Calculated properties

| Formula | Space group | Case | Functional | Remark | Result |
|---|---|---|---|---|---|
| Ag | Fm-3m | unsupported (110) film with a thickness of 0.73 nm, made, 5 monolayers, 300 K, transport along [1-10] | PBEsol + non-self-consistent spin-orbit coupling on rescaled r2SCAN geometries | not checked against measurements | Sharvin conductance per width GSh/W at a Fermi-level offset of -0.2 eV 8.79 G₀/nm; Sharvin conductance per width GSh/W at a Fermi-level offset of -0.1 eV 8.93 G₀/nm; Sharvin conductance per width GSh/W at a Fermi-level offset of +0.1 eV 9.14 G₀/nm; Sharvin conductance per width GSh/W at a Fermi-level offset of +0.2 eV 8.97 G₀/nm |
| NiAl | Pm-3m | unsupported (111) film with a thickness of 0.41 nm, made, 5-atomic-layer slab, Al termination on both surfaces, 300 K, current ∥ [10-1] | RPBE on rescaled r2SCAN geometries | not checked against measurements | ballistic Landauer conductance per width 4.82 G₀/nm; Sharvin conductance per unit cross section GSh/A 0.888 ×10¹⁵ S/m²; ballistic conductance per unit area relative to bulk 0.891; CRTA conductivity divided by the bulk value at identical τ 0.926 |
| MoP | P-6m2 | free-standing 1.11 nm thick (0001) film, 7 atomic layers, both faces P-terminated, 300 K, current along [1-100] | RPBE on rescaled r2SCAN geometries | not checked against measurements; very sensitive to the Fermi level | Sharvin conductance per width GSh/W at a Fermi-level offset of -0.2 eV 7.98 G₀/nm; Sharvin conductance per width GSh/W at a Fermi-level offset of -0.1 eV 4.81 G₀/nm; Sharvin conductance per width GSh/W at a Fermi-level offset of +0.1 eV 6.32 G₀/nm; Sharvin conductance per width GSh/W at a Fermi-level offset of +0.2 eV 8.68 G₀/nm |
| WSi2 | I4/mmm | unsupported (110) film with a thickness of 1.82 nm, made, 8 monolayers, 300 K, transport along [1-10] | RPBE on rescaled r2SCAN geometries | not checked against measurements | Sharvin conductance per width GSh/W at a Fermi-level offset of -0.2 eV 8.70 G₀/nm; Sharvin conductance per width GSh/W at a Fermi-level offset of -0.1 eV 8.27 G₀/nm; Sharvin conductance per width GSh/W at a Fermi-level offset of +0.1 eV 9.01 G₀/nm; Sharvin conductance per width GSh/W at a Fermi-level offset of +0.2 eV 8.49 G₀/nm |
| Al3Sc | Pm-3m | unsupported (100) film with a thickness of 1.84 nm, made, 9-atomic-layer slab, Al termination on both surfaces, 300 K, current ∥ [011] | r2SCAN meta-GGA | not checked against measurements | Sharvin conductance per width GSh/W at a Fermi-level offset of -0.2 eV 13.5 G₀/nm; Sharvin conductance per width GSh/W at a Fermi-level offset of -0.1 eV 12.6 G₀/nm; Sharvin conductance per width GSh/W at a Fermi-level offset of +0.1 eV 11.1 G₀/nm; Sharvin conductance per width GSh/W at a Fermi-level offset of +0.2 eV 11.1 G₀/nm |
| RuAl | Pm-3m | unsupported (111) film with a thickness of 1.12 nm, made, 13-atomic-layer slab, Al termination on both surfaces, 300 K, current ∥ [10-1] | PBEsol on rescaled r2SCAN geometries | not checked against measurements | Sharvin conductance per width GSh/W at a Fermi-level offset of -0.2 eV 12.4 G₀/nm; Sharvin conductance per width GSh/W at a Fermi-level offset of -0.1 eV 11.4 G₀/nm; Sharvin conductance per width GSh/W at a Fermi-level offset of +0.1 eV 8.90 G₀/nm; Sharvin conductance per width GSh/W at a Fermi-level offset of +0.2 eV 7.64 G₀/nm |
| ZrN | Fm-3m | unsupported (111) film with a thickness of 0.4 nm, made, 3-atomic-layer slab, Zr termination on both surfaces, 300 K, current ∥ [1-21] | RPBE on rescaled r2SCAN geometries | not checked against measurements | Sharvin conductance per width GSh/W at a Fermi-level offset of -0.2 eV 6.32 G₀/nm; Sharvin conductance per width GSh/W at a Fermi-level offset of -0.1 eV 5.61 G₀/nm; Sharvin conductance per width GSh/W at a Fermi-level offset of +0.1 eV 5.69 G₀/nm; Sharvin conductance per width GSh/W at a Fermi-level offset of +0.2 eV 6.42 G₀/nm |
| W | Im-3m | free-standing 0.45 nm thick (110) film, 2 atomic layers, 300 K, current along [001] | PBEsol on rescaled r2SCAN geometries | not checked against measurements | ballistic Landauer conductance per width 9.67 G₀/nm; Sharvin conductance per unit cross section GSh/A 1.68 ×10¹⁵ S/m²; ballistic conductance per unit area relative to bulk 1.70; CRTA conductivity divided by the bulk value at identical τ 1.20 |
| NiSi | Pnma | unsupported (010) film with a thickness of 1.84 nm, made, 11 layers of atoms, upper face decorated with ordered nitrogen adatoms (3.5 nm⁻²), J ∥ [100], T = 300 K | r2SCAN meta-GGA | not checked against measurements | ballistic Landauer conductance per width 11.5 G₀/nm; Sharvin conductance per unit cross section GSh/A 0.484 ×10¹⁵ S/m²; ballistic conductance per unit area relative to bulk 0.748; CRTA conductivity divided by the bulk value at identical τ 0.544; ballistic conductance relative to the clean film along the same crystal direction 0.793 |
| IrAl | Pm-3m | unsupported (110) film with a thickness of 1.06 nm, made, 5 layers of atoms, upper face decorated with ordered hydrogen adatoms (7.9 nm⁻²), J ∥ [1-10], T = 300 K | PBEsol + non-self-consistent spin-orbit coupling on rescaled r2SCAN geometries | not checked against measurements | Sharvin conductance per width GSh/W at a Fermi-level offset of -0.2 eV 6.76 G₀/nm; Sharvin conductance per width GSh/W at a Fermi-level offset of -0.1 eV 6.10 G₀/nm; Sharvin conductance per width GSh/W at a Fermi-level offset of +0.1 eV 5.40 G₀/nm; Sharvin conductance per width GSh/W at a Fermi-level offset of +0.2 eV 4.93 G₀/nm |
| Ir | Fm-3m | unsupported (100) film with a thickness of 0.77 nm, made, 4 layers of atoms, upper face decorated with ordered nitrogen adatoms (6.7 nm⁻²), J ∥ [011], T = 300 K | r2SCAN meta-GGA | not checked against measurements | Sharvin conductance per width GSh/W at a Fermi-level offset of -0.2 eV 13.9 G₀/nm; Sharvin conductance per width GSh/W at a Fermi-level offset of -0.1 eV 13.3 G₀/nm; Sharvin conductance per width GSh/W at a Fermi-level offset of +0.1 eV 11.9 G₀/nm; Sharvin conductance per width GSh/W at a Fermi-level offset of +0.2 eV 13.4 G₀/nm |
| Ru | P63/mmc | free-standing 1.71 nm thick (0001) film, 8 atomic layers, 300 K, current along [1-100] | r2SCAN meta-GGA | not checked against measurements | ballistic Landauer conductance per width 32.9 G₀/nm; Sharvin conductance per unit cross section GSh/A 1.50 ×10¹⁵ S/m²; ballistic conductance per unit area relative to bulk 1.06; CRTA conductivity divided by the bulk value at identical τ 0.893 |
| CoAl | Pm-3m | free-standing 1.2 nm thick (110) film, 6 atomic layers, with 8.9 Cl atoms/nm² adsorbed in an ordered layer on the top face, 300 K, current along [1-10] | RPBE on rescaled PBEsol geometries | not checked against measurements; the adsorbed atoms are so close that they probably repel and overlap | ballistic Landauer conductance per width 4.92 G₀/nm; Sharvin conductance per unit cross section GSh/A 0.313 ×10¹⁵ S/m²; ballistic conductance per unit area relative to bulk 0.747; CRTA conductivity divided by the bulk value at identical τ 0.418; ballistic conductance relative to the clean film along the same crystal direction 0.761 |
| TiN | Fm-3m | unsupported (100) film with a thickness of 0.64 nm, made, 3 layers of atoms, upper face decorated with ordered oxygen adatoms (5.6 nm⁻²), J ∥ [011], T = 300 K | RPBE on rescaled r2SCAN geometries | not checked against measurements; partly reconstructed from the ideal cut | Sharvin conductance per width GSh/W at a Fermi-level offset of -0.2 eV 5.70 G₀/nm; Sharvin conductance per width GSh/W at a Fermi-level offset of -0.1 eV 6.10 G₀/nm; Sharvin conductance per width GSh/W at a Fermi-level offset of +0.1 eV 6.35 G₀/nm; Sharvin conductance per width GSh/W at a Fermi-level offset of +0.2 eV 6.76 G₀/nm |
| Al | Fm-3m | free-standing 1.15 nm thick (111) film, 5 atomic layers, with 7.3 O atoms/nm² adsorbed in an ordered layer on the top face, 300 K, current along [1-21] | r2SCAN meta-GGA | not checked against measurements | ballistic Landauer conductance per width 12.7 G₀/nm; Sharvin conductance per unit cross section GSh/A 0.853 ×10¹⁵ S/m²; ballistic conductance per unit area relative to bulk 0.599; CRTA conductivity divided by the bulk value at identical τ 0.350; ballistic conductance relative to the clean film along the same crystal direction 0.596 |
| Au | Fm-3m | unsupported (100) film with a thickness of 0.41 nm, made, 2 monolayers, 300 K, transport along [011] | RPBE on rescaled r2SCAN geometries | not checked against measurements | Sharvin conductance per width GSh/W at a Fermi-level offset of -0.2 eV 4.96 G₀/nm; Sharvin conductance per width GSh/W at a Fermi-level offset of -0.1 eV 5.07 G₀/nm; Sharvin conductance per width GSh/W at a Fermi-level offset of +0.1 eV 5.28 G₀/nm; Sharvin conductance per width GSh/W at a Fermi-level offset of +0.2 eV 5.39 G₀/nm |
| Rh | Fm-3m | unsupported (111) film with a thickness of 1.1 nm, made, 5 layers of atoms, upper face decorated with ordered chlorine adatoms (8 nm⁻²), J ∥ [10-1], T = 300 K | r2SCAN meta-GGA | not checked against measurements; the adsorbed atoms are so close that they probably repel and overlap | ballistic Landauer conductance per width 21.5 G₀/nm; Sharvin conductance per unit cross section GSh/A 1.52 ×10¹⁵ S/m²; ballistic conductance per unit area relative to bulk 0.657; CRTA conductivity divided by the bulk value at identical τ 0.439 |
| Pt | Fm-3m | free-standing 2.94 nm thick (100) film, 15 atomic layers, 300 K, current along [001] | PBEsol + non-self-consistent spin-orbit coupling | not checked against measurements | ballistic Landauer conductance per width 51.7 G₀/nm; Sharvin conductance per unit cross section GSh/A 1.36 ×10¹⁵ S/m²; ballistic conductance per unit area relative to bulk 0.774; CRTA conductivity divided by the bulk value at identical τ 0.604 |
| CoSi2 | Fm-3m | free-standing 1.23 nm thick (111) film, 12 atomic layers, both faces Si-terminated and cut 0.77 Å above the next Co layer, with 8.2 O atoms/nm² adsorbed in an ordered layer on the top face, 300 K, current along [10-1] | PBEsol on rescaled r2SCAN geometries | not checked against measurements | Sharvin conductance per width GSh/W at a Fermi-level offset of -0.2 eV 12.5 G₀/nm; Sharvin conductance per width GSh/W at a Fermi-level offset of -0.1 eV 12.3 G₀/nm; Sharvin conductance per width GSh/W at a Fermi-level offset of +0.1 eV 11.9 G₀/nm; Sharvin conductance per width GSh/W at a Fermi-level offset of +0.2 eV 10.8 G₀/nm |
| Mo | Im-3m | unsupported (110) film with a thickness of 2.9 nm, made, 13 layers of atoms, upper face decorated with ordered hydrogen adatoms (7.1 nm⁻²), J ∥ [001], T = 300 K | PBEsol on rescaled r2SCAN geometries | not checked against measurements | Sharvin conductance per width GSh/W at a Fermi-level offset of -0.2 eV 41.1 G₀/nm; Sharvin conductance per width GSh/W at a Fermi-level offset of -0.1 eV 42.1 G₀/nm; Sharvin conductance per width GSh/W at a Fermi-level offset of +0.1 eV 44.6 G₀/nm; Sharvin conductance per width GSh/W at a Fermi-level offset of +0.2 eV 48.6 G₀/nm |
| RuSi | Pm-3m | unsupported (110) film with a thickness of 0.82 nm, made, 4 monolayers, 300 K, transport along [1-10] | r2SCAN meta-GGA | not checked against measurements | Sharvin conductance per width GSh/W at a Fermi-level offset of -0.2 eV 6.75 G₀/nm; Sharvin conductance per width GSh/W at a Fermi-level offset of -0.1 eV 6.79 G₀/nm; Sharvin conductance per width GSh/W at a Fermi-level offset of +0.1 eV 6.27 G₀/nm; Sharvin conductance per width GSh/W at a Fermi-level offset of +0.2 eV 5.96 G₀/nm |
| RhAl | Pm-3m | unsupported (110) film with a thickness of 0.84 nm, made, 4 monolayers, 300 K, transport along [001] | r2SCAN meta-GGA | not checked against measurements | ballistic Landauer conductance per width 7.72 G₀/nm; Sharvin conductance per unit cross section GSh/A 0.710 ×10¹⁵ S/m²; ballistic conductance per unit area relative to bulk 1.51; CRTA conductivity divided by the bulk value at identical τ 1.18 |
| Cu | Fm-3m | unsupported (111) film with a thickness of 1.86 nm, made, 9 monolayers, 300 K, transport along [10-1] | r2SCAN meta-GGA | not checked against measurements | ballistic Landauer conductance per width 28.4 G₀/nm; Sharvin conductance per unit cross section GSh/A 1.19 ×10¹⁵ S/m²; ballistic conductance per unit area relative to bulk 1.01; CRTA conductivity divided by the bulk value at identical τ 0.949 |
| CoSi | P213 | unsupported (100) film with a thickness of 1.1 nm, made, thickness: 20 atomic layers, termination on both faces: Co/Si cut 1.32 Å above the next Co/Si layer, temperature: 300 K, current direction: less conductive in-plane <100> | RPBE on rescaled r2SCAN geometries | not checked against measurements; functionals differ widely on its moments | ballistic Landauer conductance per width 3.65 G₀/nm; Sharvin conductance per unit cross section GSh/A 0.254 ×10¹⁵ S/m²; ballistic conductance per unit area relative to bulk 3.37; CRTA conductivity divided by the bulk value at identical τ 2.34; relative contribution of the majority spin channel to the total ballistic conductance 52 % |
| Ta | Im-3m | unsupported (110) film with a thickness of 0.7 nm, made, 3 layers of atoms, upper face decorated with ordered nitrogen adatoms (6.5 nm⁻²), J ∥ [001], T = 300 K | PBEsol on rescaled r2SCAN geometries | not checked against measurements | Sharvin conductance per width GSh/W at a Fermi-level offset of -0.2 eV 10.8 G₀/nm; Sharvin conductance per width GSh/W at a Fermi-level offset of -0.1 eV 10.2 G₀/nm; Sharvin conductance per width GSh/W at a Fermi-level offset of +0.1 eV 9.87 G₀/nm; Sharvin conductance per width GSh/W at a Fermi-level offset of +0.2 eV 10.6 G₀/nm |
| Co | P63/mmc | free-standing 1.19 nm thick (0001) film, 6 atomic layers, 300 K, current along [11-20] | RPBE on rescaled PBEsol geometries | not checked against measurements; a lower magnetic state may have been missed | ballistic Landauer conductance per width 17.3 G₀/nm; Sharvin conductance per unit cross section GSh/A 1.10 ×10¹⁵ S/m²; ballistic conductance per unit area relative to bulk 1.03; CRTA conductivity divided by the bulk value at identical τ 1.16; relative contribution of the majority spin channel to the total ballistic conductance 47 % |
| NbSi2 | P6222 | unsupported (0001) film with a thickness of 0.44 nm, made, 2 monolayers, 300 K, transport along [10-10] | PBEsol + non-self-consistent spin-orbit coupling on rescaled r2SCAN geometries | not checked against measurements | ballistic Landauer conductance per width 4.34 G₀/nm; Sharvin conductance per unit cross section GSh/A 0.768 ×10¹⁵ S/m²; ballistic conductance per unit area relative to bulk 2.20; CRTA conductivity divided by the bulk value at identical τ 2.88 |
| NiSi2 | Fm-3m | free-standing 0.62 nm thick (111) film, 6 atomic layers, both faces Si-terminated and cut 0.78 Å above the next Ni layer, with 8 N atoms/nm² adsorbed in an ordered layer on the top face, 300 K, current along [1-21] | RPBE on rescaled r2SCAN geometries | not checked against measurements | Sharvin conductance per width GSh/W at a Fermi-level offset of -0.2 eV 4.97 G₀/nm; Sharvin conductance per width GSh/W at a Fermi-level offset of -0.1 eV 4.68 G₀/nm; Sharvin conductance per width GSh/W at a Fermi-level offset of +0.1 eV 4.15 G₀/nm; Sharvin conductance per width GSh/W at a Fermi-level offset of +0.2 eV 3.97 G₀/nm |
| MoSi2 | I4/mmm | unsupported (001) film with a thickness of 0.78 nm, made, 6 atomic planes, Si termination top and bottom, bulk-truncated d12(Si–Mo) = 1.29 Å, 300 K, I ∥ [010] | RPBE on rescaled r2SCAN geometries | not checked against measurements; very sensitive to the Fermi level | ballistic Landauer conductance per width 3.46 G₀/nm; Sharvin conductance per unit cross section GSh/A 0.340 ×10¹⁵ S/m²; ballistic conductance per unit area relative to bulk 3.05; CRTA conductivity divided by the bulk value at identical τ 2.29 |
| PtAl | P213 | unsupported (111) film with a thickness of 0.84 nm, made, thickness: 12 atomic layers, surfaces: nonequivalent, top termination: Pt, cut 0.87 Å above the next Al layer, temperature: 300 K, current direction: [10-1] | r2SCAN meta-GGA | not checked against measurements | Sharvin conductance per width GSh/W at a Fermi-level offset of -0.2 eV 3.79 G₀/nm; Sharvin conductance per width GSh/W at a Fermi-level offset of -0.1 eV 3.75 G₀/nm; Sharvin conductance per width GSh/W at a Fermi-level offset of +0.1 eV 2.13 G₀/nm; Sharvin conductance per width GSh/W at a Fermi-level offset of +0.2 eV 1.93 G₀/nm |
| IrSi | Pnma | unsupported (001) film with a thickness of 0.63 nm, made, 8 atomic planes, Si termination top and bottom, bulk-truncated d12(Si–Ir) = 0.89 Å, 300 K, I ∥ [100] | PBEsol + non-self-consistent spin-orbit coupling on rescaled r2SCAN geometries | not checked against measurements; very sensitive to the Fermi level | Sharvin conductance per width GSh/W at a Fermi-level offset of -0.2 eV 3.06 G₀/nm; Sharvin conductance per width GSh/W at a Fermi-level offset of -0.1 eV 2.77 G₀/nm; Sharvin conductance per width GSh/W at a Fermi-level offset of +0.1 eV 1.63 G₀/nm; Sharvin conductance per width GSh/W at a Fermi-level offset of +0.2 eV 1.48 G₀/nm |
| TaN | P-6m2 | unsupported (0001) film with a thickness of 1.3 nm, made, 9-atomic-layer slab, Ta termination on both surfaces, 300 K, current ∥ [1-100] | PBEsol + non-self-consistent spin-orbit coupling on rescaled r2SCAN geometries | not checked against measurements; functionals differ widely on its moments | Sharvin conductance per width GSh/W at a Fermi-level offset of -0.2 eV 9.81 G₀/nm; Sharvin conductance per width GSh/W at a Fermi-level offset of -0.1 eV 8.80 G₀/nm; Sharvin conductance per width GSh/W at a Fermi-level offset of +0.1 eV 6.90 G₀/nm; Sharvin conductance per width GSh/W at a Fermi-level offset of +0.2 eV 5.64 G₀/nm |